MgHfSiO5 (#9) was studied in TASK, where its electron effective mass equals 1.14 m_e.

Rb2AuCuSe2 (C2/m) (+2% uniaxial strain along [100]) was studied in PET-MAD-S 1.6 (machine-learned potential), where its volume equals 34.6 Å³/atom.